Within r2SCAN+U, TlNpPuO₆ (C2/m, #12) is found to have a per-atom electron population of the occupied O(2p) states of 4.5 and a DOS-weighted average of E − E_VBM over occupied O 2p states of -2.47 eV. CH₈CuN₂O₅P₂ (C2/c, #15) was studied in r2SCAN+rVV10, where its per-atom electron population of the occupied N(2p) states equals 4.2, its DOS-weighted average of E − E_VBM over occupied N 2p states equals -5.90 eV, its per-atom electron population of the occupied H(1s) states equals 0.8, its DOS-weighted average of E − E_VBM over occupied H 1s states equals -6.65 eV, its per-atom electron population of the occupied Cu(3d) states equals 9.2 and its DOS-weighted average of E − E_VBM over occupied Cu 3d states equals -2.25 eV. Within r²SCAN, Y13In2 (P-1) is found to have a per-atom electron population of the occupied Y(4d) states of 2.0, a barycentre of the filled part of the Y 4d band referenced to the Fermi energy of -1.02 eV, a per-atom electron population of the occupied In(5s) states of 1.2, a barycentre of the filled part of the In 5s band referenced to the Fermi energy of -5.73 eV, a per-atom electron population of the occupied In(5p) states of 2.6 and a barycentre of the filled part of the In 5p band referenced to the Fermi energy of -1.73 eV. Within r2SCAN+rVV10, Ba₂GaSb₂ (Ibam, #72) is found to have a per-atom electron population of the occupied Ba(5p) states of 6.0, a barycentre of the filled part of the Ba 5p band referenced to the Fermi energy of -14.28 eV, a per-atom electron population of the occupied Ga(4s) states of 1.5, a barycentre of the filled part of the Ga 4s band referenced to the Fermi energy of -6.20 eV, a per-atom electron population of the occupied Ga(4p) states of 2.0 and a per-atom electron population of the occupied Sb(5s) states of 1.7. Within r2SCAN+rVV10, LaSmNBr₃ (C2/m, #12) is found to have a per-atom electron population of the occupied N(2p) states of 4.0, a DOS-weighted average of E − E_VBM over occupied N 2p states of -0.96 eV, a per-atom electron population of the occupied Br(4p) states of 5.3 and a DOS-weighted average of E − E_VBM over occupied Br 4p states of -2.62 eV. V₂CoRh₆ (Fmmm, #69) was studied in r²SCAN, where its per-atom electron population of the occupied V(3d) states equals 3.7, its barycentre of the filled part of the V 3d band referenced to the Fermi energy equals -2.57 eV, its per-atom electron population of the occupied Co(3d) states equals 7.7, its barycentre of the filled part of the Co 3d band referenced to the Fermi energy equals -2.47 eV, its per-atom electron population of the occupied Rh(4d) states equals 8.2 and its barycentre of the filled part of the Rh 4d band referenced to the Fermi energy equals -2.96 eV. Within r²SCAN, Cr₂GaC (R3m, #160) is found to have a per-atom electron population of the occupied Cr(3d) states of 5.1, a barycentre of the filled part of the Cr 3d band referenced to the Fermi energy of -2.66 eV, a per-atom electron population of the occupied Ga(4s) states of 1.1, a barycentre of the filled part of the Ga 4s band referenced to the Fermi energy of -6.85 eV, a per-atom electron population of the occupied Ga(4p) states of 2.2 and a barycentre of the filled part of the Ga 4p band referenced to the Fermi energy of -3.99 eV. Ni₂CoPdTe₆ (R3, #146) was studied in r²SCAN, where its per-atom electron population of the occupied Ni(3d) states equals 8.9, its barycentre of the filled part of the Ni 3d band referenced to the Fermi energy equals -2.24 eV, its per-atom electron population of the occupied Co(3d) states equals 8.0, its barycentre of the filled part of the Co 3d band referenced to the Fermi energy equals -1.84 eV, its per-atom electron population of the occupied Pd(4d) states equals 9.2 and its barycentre of the filled part of the Pd 4d band referenced to the Fermi energy equals -3.71 eV. Within r²SCAN, VW₂Mo (P4/mmm, #123) is found to have a per-atom electron population of the occupied V(3d) states of 3.9, a barycentre of the filled part of the V 3d band referenced to the Fermi energy of -1.79 eV, a per-atom electron population of the occupied W(5d) states of 4.9, a barycentre of the filled part of the W 5d band referenced to the Fermi energy of -2.60 eV, a per-atom electron population of the occupied Mo(4d) states of 5.3 and a barycentre of the filled part of the Mo 4d band referenced to the Fermi energy of -2.90 eV. Within r²SCAN, CaSnF₆ (P312, #149) is found to have a per-atom electron population of the occupied Sn(5s) states of 0.5, a DOS-weighted average of E − E_VBM over occupied Sn 5s states of -4.86 eV, a per-atom electron population of the occupied Sn(5p) states of 0.6, a DOS-weighted average of E − E_VBM over occupied Sn 5p states of -2.57 eV, a per-atom electron population of the occupied F(2p) states of 5.7 and a DOS-weighted average of E − E_VBM over occupied F 2p states of -0.97 eV. Within r²SCAN, Ca4Au5Ga3 (Cm) is found to have a per-atom electron population of the occupied Au(5d) states of 9.7, a barycentre of the filled part of the Au 5d band referenced to the Fermi energy of -4.76 eV, a per-atom electron population of the occupied Ga(4s) states of 1.5, a barycentre of the filled part of the Ga 4s band referenced to the Fermi energy of -6.33 eV, a per-atom electron population of the occupied Ga(4p) states of 2.9 and a barycentre of the filled part of the Ga 4p band referenced to the Fermi energy of -2.49 eV. CeRu2B2 (Fddd) was studied in r²SCAN, where its per-atom electron population of the occupied Ce(5d) states equals 2.0, its barycentre of the filled part of the Ce 5d band referenced to the Fermi energy equals -2.77 eV, its per-atom electron population of the occupied Ce(4f) states equals 1.1, its barycentre of the filled part of the Ce 4f band referenced to the Fermi energy equals -0.61 eV, its per-atom electron population of the occupied Ru(4d) states equals 7.2 and its barycentre of the filled part of the Ru 4d band referenced to the Fermi energy equals -2.84 eV. Within r²SCAN, Na₂CuAsS₄ (I4̄, #82) is found to have a per-atom electron population of the occupied Cu(3d) states of 9.7, a DOS-weighted average of E − E_VBM over occupied Cu 3d states of -1.65 eV, a per-atom electron population of the occupied As(4s) states of 1.4, a DOS-weighted average of E − E_VBM over occupied As 4s states of -13.29 eV, a per-atom electron population of the occupied As(4p) states of 2.7 and a per-atom electron population of the occupied S(3p) states of 4.8. La₄NiGa₁₂ (Im3̄m, #229) was studied in r²SCAN, where its per-atom electron population of the occupied La(5d) states equals 2.5, its barycentre of the filled part of the La 5d band referenced to the Fermi energy equals -2.51 eV, its per-atom electron population of the occupied La(4f) states equals 0.2, its barycentre of the filled part of the La 4f band referenced to the Fermi energy equals -1.48 eV, its per-atom electron population of the occupied Ni(3d) states equals 8.8 and its barycentre of the filled part of the Ni 3d band referenced to the Fermi energy equals -1.83 eV. La3Co2Cu4 (C2/m) was studied in r²SCAN, where its per-atom electron population of the occupied Cu(3d) states equals 9.7 and its barycentre of the filled part of the Cu 3d band referenced to the Fermi energy equals -3.25 eV. VRh₄Ga₃ (P4/mmm, #123) was studied in r²SCAN, where its per-atom electron population of the occupied Ga(4p) states equals 2.1 and its barycentre of the filled part of the Ga 4p band referenced to the Fermi energy equals -4.54 eV. Ba₅Mg₄Au₄ (I4/m, #87) was studied in r²SCAN, where its per-atom electron population of the occupied Ba(5p) states equals 6.0, its barycentre of the filled part of the Ba 5p band referenced to the Fermi energy equals -14.33 eV, its per-atom electron population of the occupied Au(5d) states equals 9.8 and its barycentre of the filled part of the Au 5d band referenced to the Fermi energy equals -4.65 eV. La₂Rh₃CuSn₄ (P4̄m2, #115) was studied in r²SCAN, where its per-atom electron population of the occupied La(5d) states equals 2.1, its barycentre of the filled part of the La 5d band referenced to the Fermi energy equals -2.24 eV, its per-atom electron population of the occupied La(4f) states equals 0.2, its barycentre of the filled part of the La 4f band referenced to the Fermi energy equals -1.60 eV, its per-atom electron population of the occupied Rh(4d) states equals 8.5 and its barycentre of the filled part of the Rh 4d band referenced to the Fermi energy equals -2.30 eV. SrSn₂ (P3̄m1, #164) was studied in r²SCAN, where its per-atom electron population of the occupied Sn(5s) states equals 1.5, its barycentre of the filled part of the Sn 5s band referenced to the Fermi energy equals -7.96 eV, its per-atom electron population of the occupied Sn(5p) states equals 3.1 and its barycentre of the filled part of the Sn 5p band referenced to the Fermi energy equals -3.02 eV. Within r2SCAN+U, CaFeF₅ (C2/c, #15) is found to have a per-atom electron population of the occupied Fe(3d) states of 5.5, a DOS-weighted average of E − E_VBM over occupied Fe 3d states of -5.16 eV, a per-atom electron population of the occupied F(2p) states of 5.7 and a DOS-weighted average of E − E_VBM over occupied F 2p states of -2.20 eV. Ba₄AgAu₃ (Pm, #6) was studied in r²SCAN, where its per-atom electron population of the occupied Ba(5p) states equals 6.0, its barycentre of the filled part of the Ba 5p band referenced to the Fermi energy equals -14.35 eV, its per-atom electron population of the occupied Ag(4d) states equals 9.9, its barycentre of the filled part of the Ag 4d band referenced to the Fermi energy equals -5.03 eV, its per-atom electron population of the occupied Au(5d) states equals 9.8 and its barycentre of the filled part of the Au 5d band referenced to the Fermi energy equals -4.59 eV. Within r²SCAN, ZrCu2Zn3 (P6/mmm) is found to have a per-atom electron population of the occupied Zr(4d) states of 3.5, a barycentre of the filled part of the Zr 4d band referenced to the Fermi energy of -2.00 eV, a per-atom electron population of the occupied Cu(3d) states of 9.7, a barycentre of the filled part of the Cu 3d band referenced to the Fermi energy of -3.59 eV, a per-atom electron population of the occupied Zn(3d) states of 10 and a barycentre of the filled part of the Zn 3d band referenced to the Fermi energy of -7.64 eV. Within r²SCAN, Sr₂CuAu₄Ga₃ (P4̄m2, #115) is found to have a per-atom electron population of the occupied Cu(3d) states of 9.8, a barycentre of the filled part of the Cu 3d band referenced to the Fermi energy of -2.42 eV, a per-atom electron population of the occupied Au(5d) states of 9.6, a barycentre of the filled part of the Au 5d band referenced to the Fermi energy of -5.05 eV, a per-atom electron population of the occupied Ga(4s) states of 1.5 and a barycentre of the filled part of the Ga 4s band referenced to the Fermi energy of -6.40 eV. Within r²SCAN, Pa₃NpN₇ (Cmcm, #63) is found to have a per-atom electron population of the occupied Np(5f) states of 3.8, a DOS-weighted average of E − E_VBM over occupied Np 5f states of -1.27 eV, a per-atom electron population of the occupied N(2p) states of 3.7 and a DOS-weighted average of E − E_VBM over occupied N 2p states of -2.42 eV.